TaW (P4/nmm); r2SCAN; stiffness matrix element C11 417 GPa; stiffness matrix element C12 187 GPa; stiffness matrix element C13 179 GPa; stiffness matrix element C33 374 GPa; stiffness matrix element C44 96.3 GPa; stiffness matrix element C66 101 GPa